Computed values

- C5H2BrI2N (P2_1/c): rVV10 computed band gap 2.6 eV